Simulation summary

cubic RuTi [Pm-3m, No. 221], Ag_Ru center by r2SCAN meta-GGA (remark: not checked against measurements) -> Ag impurity formation energy, referenced to bulk Ag and bulk Ru 2.72 eV